When a carbon atom occupying an aluminum lattice site (C_{Al}) in α-Al2O3 (charge 0, spin 1/2, about C3 symmetry, nucleus: Al with 6 O at 1.83 to 1.97 Å, 2.95 Å from the atom with the most spin, mean of 3 alike) is calculated with r2SCAN on HSE06 geometries, the quadrupole coupling eQVzz/h of ²⁷Al is 5.39 MHz and the net spin on the atom (in its Voronoi cell) is 0.003 electrons.